SrPdCu in #187 by DFT-r2SCAN -> formation energy -0.36 eV per atom